Computed values

We ran r2SCAN meta-GGA on Sc3Zr2Al3 (Immm) and found that its abs. cross section per particle volume (small sphere in water, 400–700 nm) is 17 μm²/μm³ and its abs. cross section per particle volume (small sphere in water, 700–1350 nm) is 4.8 μm²/μm³.

We ran r2SCAN+rVV10 on La5AuTe4 (I4/m) and found that its abs. cross section per particle volume (small sphere in water, 400–700 nm) is 18 μm²/μm³ and its abs. cross section per particle volume (small sphere in water, 700–1350 nm) is 14 μm²/μm³.